- Sc5AsSe5 [C2/m], (100) surface, 11.4 Å film: LDA (remark: doubtful: it includes the strain energy of another functional's geometry) surface energy γ 1.54 J m-2
- Mg8ScPt6 [R-3], (10-11) surface, 12.3 Å film: PET-OMAD-S (machine-learned potential) surface energy γ 1.26 J m-2
- (100)-oriented SnHg3S4 surface [I-42m, #121], 9.0 Å film: r²SCAN surface energy γ 0.27 J m-2
- (110)-oriented Nb2RuTe4 surface [C2/m, #12], 7.1 Å film: r2SCAN+SOC (remark: doubtful: it includes the strain energy of another functional's geometry) surface energy γ 0.63 J m-2
- Sc2TiO5 [Cmcm], (010) surface, 10.2 Å film: SevenNet-0 (machine-learned potential) surface energy γ 0.97 J m-2
- TiPd4 [I4/m], (001) surface, 3.8 Å film: HSE (remark: doubtful: it includes the strain energy of another functional's geometry) surface energy γ 1.57 J m-2
- (010)-oriented Y2RhSi2 surface [C2/m, #12], 8.3 Å film: r²SCAN surface energy γ 1.76 J m-2
- (110)-oriented CoPtNi3 surface [I4mm, #107], 7.3 Å film: MACE-MPA-0 (machine-learned potential) surface energy γ 2.21 J m-2
- (110)-oriented ScNbRuRh surface [F-43m, #216], 11.2 Å film: LDA (remark: doubtful: it includes the strain energy of another functional's geometry) surface energy γ 2.19 J m-2
- ThPt2 [I4/mmm], (100) surface, 4.1 Å film: GGA-PBEsol surface energy γ 1.67 J m-2
- (010)-oriented MgCd3S3Se surface [Cm, #8], 8.3 Å film: r²SCAN surface energy γ 0.47 J m-2
- (10-10)-oriented Na3Ba3PBi2 surface [P-62m, #189], 21.7 Å film: r2SCAN-L (remark: doubtful: it includes the strain energy of another functional's geometry) surface energy γ 0.59 J m-2
- (100)-oriented Pt4In surface [I4/m, #87], 12.5 Å film: mBEEF (remark: doubtful: it includes the strain energy of another functional's geometry) surface energy γ 1.49 J m-2
- (110)-oriented CsHSe surface [P2_1/m, #11], 10.8 Å film: MACE-MPA-0 (machine-learned potential) surface energy γ 0.10 J m-2
- (100)-oriented Na2Fe2OSe2 surface [I4/mmm, #139], 8.0 Å film: HSE (remark: doubtful: it includes the strain energy of another functional's geometry) surface energy γ 0.66 J m-2
- (110)-oriented Nb5Pd4As4 surface [I4/m, #87], 7.4 Å film: r²SCAN surface energy γ 1.42 J m-2